Compound & Method & Remark & Result \\
\hline
film of Ag (001) on LaInO3 (100) & r²SCAN+rVV10 & this method failed a lab check: a work of adhesion's change between two substrates & work of separation 1.09 J/m²; work of adhesion (at most twice the metal's surface energy) 1.09 J/m²; contact angle 99.1 degrees \\
R3m Sb2TeSe2(0001) on P63mc CdSe(10-10) & r²SCAN+rVV10 & - & work of separation 0.239 J/m²; shortest distance across 3.13 Å; interface dipole -0.480 eV \\
orthorhombic SrH2 (100)/orthorhombic CaH2 (001) junction & r²SCAN+rVV10 & - & work of separation 0.722 J/m²; shortest distance across 2.21 Å; interface dipole 1.06 eV \\
fcc Al (100)/tetragonal BaHfN2 (001) junction & r²SCAN+rVV10 & this method failed a lab check: work of separation & work of separation 1.01 J/m² \\
Fd-3m Ge(100) on Fm-3m LaP(100) & r²SCAN+rVV10 & - & work of separation 1.21 J/m²; shortest distance across 2.39 Å; interface dipole 1.16 eV \\
antifluorite K2Te (111)/rhombohedral Ba3As2O8 (0001) junction & r²SCAN+rVV10 & - & work of separation 0.734 J/m²; shortest distance across 2.81 Å; interface dipole 1.01 eV \\
fcc Al (110)/Heusler Co2FeGa (111) junction, lattice match 4 & r²SCAN+rVV10 & - & work of separation 4.41 J/m²; shortest distance across 2.29 Å; contact potential -0.0280 eV \\
tetragonal NbAs (101)/monoclinic BaBiO3 (10-1) junction & r²SCAN+rVV10 & this method failed a lab check: work of separation & work of separation 3.19 J/m² \\
Pm-3m VRh3(100) on F-43m SiGe(110), fit 2 & r²SCAN+rVV10 & this method failed a lab check: work of separation & work of separation 4.31 J/m² \\
cubic AgCl (100)/tetragonal Sr2TiO4 (001) junction, lattice match 2 & r²SCAN+rVV10 & - & work of separation 0.611 J/m²; shortest distance across 2.29 Å; interface dipole 1.56 eV \\
film of Ir (001) on baddeleyite-structured ZrO2 (−111) & r²SCAN+rVV10 & this method failed a lab check: a work of adhesion's change between two substrates & work of separation 1.67 J/m²; work of adhesion (at most twice the metal's surface energy) 1.67 J/m²; contact angle 122 degrees \\
half-Heusler VFeSb (110)/tetragonal CuInS2 (110) junction & r²SCAN+rVV10 & - & work of separation 2.08 J/m²; shortest distance across 2.20 Å; interface dipole -0.0525 eV \\